First-principles data

compound & space group & system & functional & remark & largest single-site spin moment (m$_{max}$) [Bohr magnetons] & measured \\
\hline
Ni$_{2}$Pd$_{5}$La$_{3}$As$_{4}$ & C2/m & - & PBE & - & 0.000 & - \\
V$_{2}$GeO$_{4}$F$_{2}$ & Pnma & - & HSE06 & - & 1.530 & - \\
AlFeLa$_{2}$O$_{6}$ & R-3 & - & rSCAN & - & 4.096 & - \\
Gd$_{2}$O$_{3}$ & P-3m1 & constrained to the La$_{2}$O$_{3}$ lattice & LDA+U & - & 6.865 & - \\
RuTiBa$_{2}$O$_{6}$ & P4/mmm & +1.5% biaxial strain parallel to (100), zero out-of-plane strain & HSE06 & doubtful & 0.086 & - \\
CoK$_{2}$Se$_{2}$O$_{6}$ & C2/m & - & PBE+U & - & 2.740 & - \\
FeMnO$_{3}$ & R3c & - & r2SCAN & - & 3.971 & - \\
Al$_{2}$YTiO$_{6}$ & Imm2 & - & PBE+U & - & 0.931 & - \\
CrF$_{2}$ & P2$_{1}$/c & - & HSEsol & - & 3.777 & ordered moment = 3.96 μB (distorted rutile, for Cr) \\
Ni$_{2}$Ca$_{5}$Sb$_{6}$ & Pbam & - & PBE & - & 0.000 & - \\
CoMgGeO$_{4}$ & Imma & +1% biaxial strain parallel to (010), zero out-of-plane strain & LDA & - & 2.494 & - \\
MnLi$_{2}$N$_{2}$ & P-3m1 & - & optB86b-vdW+U & - & 3.291 & - \\